At the r²SCAN level, Li3OsCl8 [C222, orthorhombic] shows an effective mass of electrons along the crystallographic a axis of 2.6 m_0 and a conduction-band effective mass along b of 16 m_0.

At the r2SCAN+rVV10 level, NH4(HBr)Br [Imm2] shows an effective electron mass in the c direction of 0.26 m_0, an effective mass of electrons along the crystallographic a axis of 0.49 m_0 and a conduction-band effective mass along b of 0.54 m_0.

At the r2SCAN+rVV10 level, CsKMg2As2 [P4mm] shows an in-plane electron effective mass m*ab of 0.19 m_0 and an effective electron mass in the c direction of 0.22 m_0.

According to r2SCAN+U, Mn5W(PO4)6 [P1, triclinic] has an effective electron mass m*e (∥ [011]) of 1.1 m_0, an electron mass 6° off the [110] direction of 4.9 m_0 and an electron mass 6° off the [101] direction of 13 m_0.

At the r²SCAN level, copper(II) selenite [Pbca, orthorhombic] shows an effective mass of electrons along the crystallographic a axis of 2.4 m_0, a conduction-band effective mass along b of 5.1 m_0 and an effective electron mass in the c direction of 25 m_0.

At the r2SCAN+rVV10 level, Ti3TeS8 [R-3m, rhombohedral] shows an in-plane electron effective mass m*ab of 0.55 m_0 and an effective electron mass in the c direction of 2.4 m_0.

At the r²SCAN level, barium magnesium orthosilicate [P63, hexagonal] shows an in-plane electron effective mass m*ab of 0.47 m_0 and an effective electron mass in the c direction of 0.51 m_0.

At the r2SCAN+rVV10 level, Sr4SbPBr2 [P2/m, monoclinic] shows a conduction-band effective mass along b of 0.35 m_0, an electron mass 3° off the [101] direction of 0.43 m_0 and an effective electron mass m*e (∥ [10−1]) of 0.60 m_0.

At the r2SCAN+rVV10 level, RbTlS3 [P21, monoclinic] shows a conduction-band effective mass along b of 0.66 m_0, a me* (5° from c*) of 0.74 m_0 and a me* (5° from [100]) of 3.5 m_0.

At the r²SCAN level, RbTl(HF2)2 [I422, tetragonal] shows an in-plane electron effective mass m*ab of 1.5 m_0 and an effective electron mass in the c direction of 0.98 m_0.

According to r2SCAN+rVV10, C5H13ClN2O2S [P21/m, monoclinic] has a conduction-band effective mass at 5° from the c axis of 0.78 m_0, a conduction-band effective mass along b of 0.98 m_0 and an effective mass of electrons at an angle of 5° to the normal of the (100) plane of 2.0 m_0.

According to r2SCAN+rVV10, V2P4S13 [P-1] has an electron effective mass me* (8° off the b-axis) of 27 m_0.